Calculated properties

r2SCAN predicts that Ta_Zn in wurtzite zinc monoselenide (1 out of 24) (remark: doubtful: the moment doesn't fit the electron count, so bands are partly filled on this k-mesh) has a net magnetic moment of the simulation cell (spin only) of 2.75 μ_B and a maximum atom-resolved spin moment of 1.475 μ_B. r2SCAN+rVV10 predicts that Te substituting for Ta in NiTa2O6 (P42/mnm) (1 in 8) (remark: doubtful: the moment doesn't fit the electron count, so bands are partly filled on this k-mesh) has a net magnetic moment of the simulation cell (spin only) of 7.667 μ_B and a maximum atom-resolved spin moment of 1.690 μ_B. PBEsol predicts that Mn_Nb in Ti2NbRu6Al3 (P-3m1) (1 out of 4) (remark: doubtful) has a net magnetic moment of the simulation cell (spin only) of 2.28 μ_B. PBEsol predicts that C_P (8-fold site) in Sr3Cd2P4 (C2/m) (1 out of 16) (remark: doubtful: the moment doesn't fit the electron count, so bands are partly filled on this k-mesh) has a net magnetic moment of the simulation cell (spin only) of 0.556 μ_B and a maximum atom-resolved spin moment of 0.130 μ_B. AK13 gives Mn_Zn in LiNbO3-type zinc metatitanate (R3c) (doped with 12.5% manganese) a net magnetic moment of the simulation cell (spin only) of 5 μ_B and a maximum atom-resolved spin moment of 4.534 μ_B. r2SCAN predicts that a neutral O vacancy (next to 1 Ge) in Ba2FeGe2O7 (P-421m) (48-atom cell) has a net magnetic moment of the simulation cell (spin only) of 16 μ_B and a maximum atom-resolved spin moment of 3.438 μ_B. r2SCAN predicts that V_Rh× in a sheet of RhTeCl (cell size N_atoms = 36) has a net magnetic moment of the simulation cell (spin only) of 1 μ_B and a maximum atom-resolved spin moment of 0.198 μ_B. PBEsol+D3(BJ) gives V_Bi× in Mg2AlBiO6 (R3) (cell size N_atoms = 40) a net magnetic moment of the simulation cell (spin only) of 5.003 μ_B and a maximum atom-resolved spin moment of 0.573 μ_B. r2SCAN gives V_F× (site 3 of 3) in FrY2F7 (Cmmm) (cell size N_atoms = 30) a net magnetic moment of the simulation cell (spin only) of 1 μ_B and a maximum atom-resolved spin moment of 0.068 μ_B. r2SCAN+D3(BJ)-ATM gives F_O (4-fold site) in KAgCO3 (silver potassium carbonate) (Ibca) (1 out of 12) a net magnetic moment of the simulation cell (spin only) of 1 μ_B and a maximum atom-resolved spin moment of 0.078 μ_B. vdW-DF2 predicts that Cl_S (site 3 of 3) in a sheet of In2S3 (diindium trisulfide) (1 out of 12) (remark: doubtful) has a net magnetic moment of the simulation cell (spin only) of 0.307 μ_B and a maximum atom-resolved spin moment of 0.056 μ_B. HSE06 predicts that Cl_O (site 1 of 3) in Sr2MgMoO6 (strontium magnesium molybdenum oxide) (P-1) (1 out of 24) (remark: doubtful) has a net magnetic moment of the simulation cell (spin only) of 1 μ_B. PBEsol gives N_O (6-fold site) in Rb2LaNb2O7Cl (P4/mmm) (doped with 14.3% nitrogen) a net magnetic moment of the simulation cell (spin only) of 1 μ_B. LDA predicts that Cu substituting for Ni in Rb2CdNiF6 (Fm-3m) (1 in 4) (remark: not the ground state) has a net magnetic moment of the simulation cell (spin only) of 7 μ_B and a maximum atom-resolved spin moment of 1.672 μ_B. SOGGA11 gives H_i× in BaSrSe2O6 (R-3) (cell size N_atoms = 30) a net magnetic moment of the simulation cell (spin only) of 1 μ_B. PBEsol+SOC gives Sc_Ta in M'-type yttrium orthotantalate (1 out of 4) a net magnetic moment of the simulation cell (spin only) of 1.998 μ_B, a maximum atom-resolved spin moment of 0.510 μ_B and a largest magnitude of the atomic orbital moment μL of 0.006 μ_B. r2SCAN+D3(BJ)-ATM gives Si_B in SrB2F8 (C2/m) (1 out of 8) a net magnetic moment of the simulation cell (spin only) of 1 μ_B and a maximum atom-resolved spin moment of 0.160 μ_B. PBEsol gives Ge substituting for Bi in Bi2SSe2 (C2/m) (1 in 14) (remark: doubtful: the moment doesn't fit the electron count, so bands are partly filled on this k-mesh) a net magnetic moment of the simulation cell (spin only) of 0.833 μ_B and a maximum atom-resolved spin moment of 0.109 μ_B. LDA gives N_i× in GaAlNP (Pmn21) (cell size N_atoms = 32) (remark: doubtful: the moment doesn't fit the electron count, so bands are partly filled on this k-mesh) a net magnetic moment of the simulation cell (spin only) of 0.757 μ_B and a maximum atom-resolved spin moment of 0.420 μ_B. LDA gives Ga_Si in GeSiN2O (Cc) (doped with 16.7% gallium) a net magnetic moment of the simulation cell (spin only) of 1 μ_B and a maximum atom-resolved spin moment of 0.118 μ_B. PBEsol predicts that Ti_V in CuMnVO4 (Cmcm) (1 out of 4) (remark: not the ground state) has a net magnetic moment of the simulation cell (spin only) of 19 μ_B and a maximum atom-resolved spin moment of 3.608 μ_B. LDA gives Co_In (site 2 of 2) in ε-indium(II) selenide (P-6m2) (1 out of 16) a net magnetic moment of the simulation cell (spin only) of 2 μ_B and a maximum atom-resolved spin moment of 1.904 μ_B. optPBE-vdW gives Ru substituting for Nb in KNaLaNbO5 (P4/nmm) (1 in 4) a net magnetic moment of the simulation cell (spin only) of 3.001 μ_B and a maximum atom-resolved spin moment of 1.828 μ_B. PBEsol predicts that K_i× in KMnF4 (potassium tetrafluoromanganate(III)) (P21/c) (cell size N_atoms = 24) has a net magnetic moment of the simulation cell (spin only) of 17 μ_B and a maximum atom-resolved spin moment of 3.631 μ_B. r2SCAN+D3(BJ) predicts that Ge substituting for Ga (site 2 of 8) in Ga8Se5S3 (P3m1) (1 in 24) (remark: doubtful) has a net magnetic moment of the simulation cell (spin only) of 0.250 μ_B and a maximum atom-resolved spin moment of 0.046 μ_B. r2SCAN predicts that Ni_Cu in velikite (Cu2HgSnS4) (1 out of 8) has a net magnetic moment of the simulation cell (spin only) of 1.075 μ_B and a maximum atom-resolved spin moment of 0.808 μ_B. r2SCAN+D3(BJ)-ATM gives N_O (site 2 of 3) in GeS2O8 (C2/m) (1 out of 24) a net magnetic moment of the simulation cell (spin only) of 1 μ_B and a maximum atom-resolved spin moment of 0.522 μ_B. r2SCAN+D3(BJ) gives Cu_Zn in AgZn2InS4 (I-42m) (1 out of 10) a net magnetic moment of the simulation cell (spin only) of 1 μ_B and a maximum atom-resolved spin moment of 0.331 μ_B. r2SCAN+rVV10 gives V_Sn× in BaAgAuSnSe4 (C2) (cell size N_atoms = 32) (remark: doubtful: the moment doesn't fit the electron count, so bands are partly filled on this k-mesh) a net magnetic moment of the simulation cell (spin only) of 0.750 μ_B and a maximum atom-resolved spin moment of 0.240 μ_B. r2SCAN gives Zr_Sc (13-fold site) in Sc3CoAu2 (P4/mmm) (1 out of 12) (remark: doubtful) a net magnetic moment of the simulation cell (spin only) of 2.39 μ_B. PBEsol gives a neutral Ni vacancy (site 1 of 2) in LiNi2IO6 (R3) (40-atom cell) (remark: doubtful) a net magnetic moment of the simulation cell (spin only) of 0.217 μ_B and a maximum atom-resolved spin moment of 1.371 μ_B. r2SCAN+D3(BJ) predicts that La substituting for Zr (site 1 of 3) in HfZr3S7Se (P3m1) (1 in 9) (remark: doubtful: the moment doesn't fit the electron count, so bands are partly filled on this k-mesh) has a net magnetic moment of the simulation cell (spin only) of 0.521 μ_B and a maximum atom-resolved spin moment of 0.094 μ_B.